Calculated properties

Crystal & System & Theory & Remark & Result \\
\hline
a-InGaZnO (In:Ga:Zn = 1:1:2) & 12 O atoms (those within 4 Å of the defect) at an O vacancy holding one H (charge +1; as H on metal; the missing O was bonded to 1 In, 1 Ga and 2 Zn; nearest metals Zn at 1.9 Å, Ga at 1.9 Å, In at 2.2 Å, Zn at 2.4 Å and In at 3.4 Å) & r²SCAN & not checked against measurements; a learned potential made the glass; without the cell's charged background, about 0.2 eV higher per unit of positive charge & initial-state ⟨E$_{B}$(defect) − E$_{B}$(no defect)⟩ for the O 1s level of the same atoms 0.16 eV \\
a-InGaZnO$_{4}$ model prepared by cooling at 3 K/ps & Zn atom (bonded to 3 O; to 4 O without the defect; 3.18 Å from the defect) at interstitial H (charge -1; as a hydroxyl; nearest metals In at 2.5 Å, In at 2.5 Å, In at 2.7 Å, Zn at 2.8 Å and Zn at 2.8 Å) & LAK on r2SCAN geometries & such values missed their lab check; a learned potential made the glass; it may ionize in a larger cell; metals trap two of the electrons, and in HSE06 such forms are almost never as stable as charge +1; includes a lasting rearrangement of the glass & ⁶⁷Zn quadrupole coupling C_Q (eQV_zz/h) 48.1 MHz \\
vacuum-separated HfO$_{2}$ (101) slab containing 5 cation planes and constructed from the nonpolar orthorhombic structure (space group Pbcn) & indices defined for lattice constants 4.9, 5.7, 5.2 Å, nothing adsorbed & one-shot HSE06 on r2SCAN+rVV10 orbitals and geometries & not checked against measurements; the k-mesh can miss a band edge & E$_{vac}$ − E$_{CBM}$(bulk) averaged over both faces 0.89 eV \\
MoF6 adsorbed on bare TiN(100) & coverage 0.86 per nm², intact & r2SCAN+rVV10 & - & E$_{def}$,surf 1.27 eV; adsorbate distortion energy 5.06 eV; adsorbate-slab interaction energy, excluding deformation energies -11.27 eV; nonlocal correlation contribution to the adsorption energy (dispersion) -0.52 eV \\
SF$_{6}$/C54-TiSi$_{2}$(001) adsorption system with a bare substrate & coverage 0.64 per nm², reacted: split into SF3 (on Si) and 3 × F (on Ti), 3 S-F bonds opened & r2SCAN+rVV10 & the thin slab distorts; the surface is metastable, as it has a lower form & nonlocal correlation contribution to the adsorption energy (dispersion) -0.27 eV \\
an adlayer of TiCp on Al-terminated Al3Ti(110) & 1.87 nm² cell & rev-vdW-DF2 & the program warned about an electronic state & work function of the adsorbate-covered surface at 1.6 per nm² 3.96 eV; adsorbate Bader charge, averaged over the adlayer, at 1.6 adsorbates/nm² 0.45 e; work function of the adsorbate-covered surface at 3.7 per nm² 3.87 eV; adsorbate Bader charge, averaged over the adlayer, at 3.7 adsorbates/nm² 0.36 e; work function of the adsorbate-covered surface at 4.3 per nm² 3.50 eV; adsorbate Bader charge, averaged over the adlayer, at 4.3 adsorbates/nm² 0.34 e \\
the gas-phase dissociative electron attachment e⁻ + GaHMeCl → GaHCl + CH3⁻ & - & ωB97M-V//ωB97X-D3(BJ) & not checked against measurements & reaction threshold energy from thermochemistry at 0 K 3.15 eV \\
benzaldehyde adsorbed on amorphous SiO2 with 4.1 Si-CH3 per nm² & molecularly adsorbed at 0.69 per nm² & r2SCAN+rVV10 & one small patch, and a learned potential made the glass; at best metastable, as a reacted form is lower in r2SCAN+rVV10 & shortest nonbonded O···Si distance between adsorbate O and surface Si 3.02 Å \\
reaction NiCp(NO)* → Ni(Cp)* + NO* on Ni/Si-terminated NiSi(010) (axes b < a < c) & - & r2SCAN+rVV10//rev-vdW-DF2 & the same calculation in rev-vdW-DF2 missed its lab check & E$_{a}$ from the adsorbed reactant 0.28 eV; transition-state energy relative to the gas-phase reactant -3.04 eV \\
single Pt adatom on a free-standing pristine GaS monolayer & - & r2SCAN+rVV10 & this method missed its lab check & E$_{bind}$ at the most favourable binding site, free-atom reference, positive when bound 5.23 eV; saddle-point energy for permeation relative to the free atom -2.62 eV; energy relative to bulk Pt at its deepest site 0.88 eV; transition-state energy for passing through the sheet, relative to bulk Pt 3.49 eV \\
a-InGaZnO (In:Ga:Zn = 2:1:1) & In atom (bonded to 5 O at 2.02 to 2.22 Å), melt-quench model no. 6, without defects & r²SCAN & such values missed their lab check, which had only other elements; a learned potential made the glass & ¹¹⁵In NQCC (C_Q) 314 MHz; EFG tensor asymmetry 0.84 \\
MoCp(CO)2(NO) adsorbed on Mo(110) precovered with 11.4 H per nm² & slab area 1.75 × 10⁻¹⁴ cm² per cell & rev-vdW-DF2 & an adsorbed state may be short-lived & net Bader charge of the adsorbate -2.65 e; adsorption-induced work function shift Δφ -0.55 eV; maximum harmonic vibrational wavenumber of the adsorbate 3158 cm⁻¹ \\